Simulation summary

We ran OFR2 on Cs2AgAuCl5F (Fmm2) (remark: doubtful: it includes the strain energy of another functional's geometry) and found that its energy relative to the composition-weighted average of Cs2AgAuF6 and Cs2AgAuCl6 in their I4/mmm forms is 10.35 meV/atom.
We ran PBEsol on orthorhombic Ag1 Au1 Cl4 Cs2 F2 (Fmmm) (remark: doubtful: the cell and its end members may not have kept one structure) and found that its energy relative to the composition-weighted average of Cs2AgAuF6 and Cs2AgAuCl6 in their I4/mmm forms is 25.04 meV/atom.